Calculated properties

Formula  Space group  Theory  Mean atomic volume [Å3/atom]
Al2BiYO6  Pmc2_1  r²SCAN  11